Calculated properties

SOGGA11 gives neutral V_O (4-fold site) in rhombohedral NiBaSe₂O₈ (R3̄, #148) (36-site supercell, all Δμ = 0 relative to the elemental phases) (remark: doubtful: it includes the strain energy of another functional's geometry) a defect formation energy of 0.94 eV.
PBEsol predicts that a 2D sheet of Bi₂SSeI₂ (remark: doubtful) has an electron affinity (EA) of 4.44 eV.
PET-OMAD-S (machine-learned potential) predicts that Pb_Ge (site 1 of 3) in trigonal Co₆HfGe₄Si₂ (P312, #149) (1 of 12 replaced) has a substitution energy of 2.92 eV.
DD-r²SCANH gives S_O in trigonal CuBaO₆I (P312, #149) (16.7% S doping) (remark: doubtful) a calculated widest band gap in the vicinity of the Fermi level of 2.383 eV.
LDA predicts that a thin (110)-oriented layer of Ni₄Pd (slab thickness ca. 9 Å, Miller indices {100} referred to the underlying cubic lattice) has an electron work function of 5.12 eV.
r²SCAN+rVV10 gives a (100) slab of orthorhombic W₂Nb (Cmmm, #65) (9.6 Å thick film) (remark: doubtful: it includes the strain energy of another functional's geometry) a specific surface energy of 4.14 J/m2.
OFR2 gives Si substituting for Al (site 5 of 7) in GaAl7P7As (Cm) (3.57% Si) a calculated widest band gap in the vicinity of the Fermi level of 1.571 eV and a calculated E_LUMO − E_HOMO of 0.000 eV.
r2SCAN predicts that a (100) slab of tetragonal Ga₅Mn₂ (P4/mbm, #127) (13.0 Å thick film) has a total magnetic moment per atom of 0.83 μB/atom.
PBEsol+DMFT gives CoMg8 (P-62m) a largest persistent d-electron local moment in the paramagnet of 0.347 μB, a largest instantaneous d-shell magnetic moment of 1.299 μB and a quasiparticle mass enhancement 1/Z of 1.315.
HISS gives LaRh2Zn3 (P6/mmm) a near-Fermi-level density of states (DOS, window half-width ≈ 0.4 eV) of 0.363 states/eV per atom.
EAM (force field) gives orthorhombic AlCu₂Ag (Pmmn, #59) a bulk modulus B0 of 109 GPa.
r2SCAN predicts that La substituting for Ba (site 1 of 2) in 6H-BaRuO3 (P63/mmc) (1 in 6) has a near-Fermi-level density of states (DOS, window half-width ≈ 0.4 eV) of 0.612 states/eV per atom.
r2SCAN gives triclinic Tl₆Sr₃As₄P₂ (P1̄, #2) a mean P–neighbor distance (3 nearest neighbors) of 2.720 angstrom.
r2SCAN predicts that tetragonal Ir₄LaGe₆ (I4̄2m, #121) has an a of 6.690 angstrom, a c of 8.940 angstrom, a mass density of 11.15 g/cm^3, a mean nearest-neighbor separation of 2.501 angstrom and a minimum distance between any two atoms of 2.406 angstrom.
PBEsol gives neutral Bi_Br in trigonal BiSrCsBr₆ (P312, #149) (27-site supercell, all Δμ = 0 relative to the elemental phases) a defect formation energy of 3.84 eV.
PBEsol gives neutral Fe_Al in orthorhombic AlFeLi₂O₄ (Pmn2₁, #31) (32-site supercell, all Δμ = 0 relative to the elemental phases) (remark: doubtful) a defect formation energy of 5.20 eV.